Formula & Symmetry & System & Functional & Remark & Result \\
\hline
Ca$_2$NI & P6$_3$/mmc & biaxially strained by +2% in the (10-10) plane & r2SCAN+D3(BJ)-ATM & without LO-TO splitting & top zone-centre optical mode 468 cm⁻¹ \\
Zr2Ir3In2 & R-3m & - & BEEF-vdW & - & cell volume per atom 19.7 A^3/atom \\